hydroxylated (0001) surface of α-quartz SiO2 with 9.7 geminal Si-OH groups per nm², etch step (*O)Si(OH)3 + H2O(g) + NH3(g) → *OH + NH3(g) + Si(OH)4(g) (H2O breaking the last Si-O back bond, with NH3 as the proton's relay; once the site has reacted with 1 H2O), 1.44 nm² cell by r2SCAN+rVV10 (remark: this method missed its lab check on barriers) => activation barrier (from the adsorbed state) 0.91 eV, transition-state energy (relative to the separated reactants) -0.40 eV
bare InAs(110) surface, reaction Sb (adatom) + As (top layer) → Sb (top layer) + As (adatom) (an adatom's exchange into the top layer), 1.57 nm² cell by HSE06-D3(BJ)//r2SCAN+rVV10 (remark: not checked against measurements; a lower path may exist) => activation barrier 0.90 eV, reverse barrier 0.53 eV